Simulation summary

BaSi4O9 [P-6c2], Ru substituting for Si (4-fold site), 1 in 8 / r2SCAN / substitutional energy 7.50 eV
Zr5Sb3Se [P6_3/mcm, #193], N_Se, 1 in 4 / HSE06 / substitutional energy -0.78 eV
L12 CrPt3, Ir_Cr, 1 in 8 / PET-OMat-S (machine-learned potential) / substitutional energy 1.68 eV
CaPd4Ge2 [P4_2/mnm, #136], Ag_Pd, 1 in 16 / MS0 (remark: doubtful: it includes the strain energy of another functional's geometry) / substitutional energy 0.96 eV
Mg2Ga2Al3 [C2/m, #12], Si_Ga, 1 in 8 / MS-PBEl (remark: doubtful: it includes the strain energy of another functional's geometry) / substitutional energy 0.38 eV
Sb2S2Se [R3m, #160], O_Se, 1 in 7 / rev-vdW-DF2 / substitutional energy -1.07 eV
LiLuS2 [R-3m, #166], As_S, 1 in 14 / r²SCAN+D4 / substitutional energy 3.58 eV
Ti2Rh [I4/mmm, #139], Lu_Ti, 1 in 18 / r²SCAN+SOC (remark: doubtful: it includes the strain energy of another functional's geometry) / substitutional energy 1.03 eV
SrLaIr2Ga2 [P-3m1], Pt substituting for Ir, 1 in 8 / PBEsol / substitutional energy -0.99 eV
In5S8 [I-4m2], Cd substituting for In (4-fold site), 1 in 10 / HSE06 / substitutional energy 1.45 eV
TiPdGe [P31m, #157], Pt_Ti, 1 in 9 / r²SCAN+rVV10 / substitutional energy 1.67 eV
In7NP6 [Cm, #8], Sb_P (site 3 of 3), 1 in 12 / mBEEF (remark: doubtful: it includes the strain energy of another functional's geometry) / substitutional energy 0.66 eV
Ni6AuIn3Sn2 [Pmm2], Ga substituting for Sn (site 1 of 2), 1 in 4 / PBEsol / substitutional energy 0.00 eV
Ba2CdS3 [Pnma, #62], Ca_Ba (10-fold site), 1 in 16 / r2SCAN / substitutional energy 0.77 eV
In3AlAs2Sb2 [C2, #5], Zn_Al, 1 in 5 / LDA / substitutional energy 0.74 eV
TiNbWAl5 [P4/mmm, #123], Ge_Al (next to 6 Al, 2 Nb, 2 Ti and 2 W), 1 in 20 / PET-OMat-S (machine-learned potential) / substitutional energy 0.39 eV
Sr2AuZn4Sn3 [C222, #21], Cd_Zn (site 2 of 3), 1 in 12 / rev-vdW-DF2 (remark: doubtful: it includes the strain energy of another functional's geometry) / substitutional energy 0.07 eV
Ga6PAs5 [P31m, #157], S_As (site 2 of 2), 1 in 15 / r2SCAN (remark: doubtful) / substitutional energy 0.41 eV
cubic antiperovskite Ca3SnO, Se_O, 1 in 7 / r2SCAN / substitutional energy 3.79 eV
cubic niobium-tin, Ti_Sn, 1 in 8 / r2SCAN / substitutional energy 0.40 eV
Ga5AlN4As2 [Cm], P substituting for N (site 2 of 4), 1 in 12 / HSE06 (remark: doubtful: it includes the strain energy of another functional's geometry) / substitutional energy -0.43 eV
TaO2F [Imma], Hf substituting for Ta, 1 in 8 / PBEsol / substitutional energy 0.81 eV
YAl3C3 [P6_3/mmc, #194], Ge_Al (3-fold site), 1 in 24 / PBEsol / substitutional energy 1.47 eV
PtIn2 [Fm-3m, #225], vanadium atom occupying a Pt lattice site, 1 in 8 / r2SCAN / substitutional energy 2.99 eV